RbIO3 (space group R3m)
functional: diffusion Monte Carlo on cohesion (with LDA's fixed nodes, against r2SCAN+rVV10)
correction by diffusion Monte Carlo to the cohesive energy: -0.25 eV per atom

monoclinic LiAgO2 (space group C2/m)
functional: r2SCAN+rVV10
density: 5.75 g/cm³
energy above competing phases: 35 meV/atom
cohesive energy: 3.51 eV/atom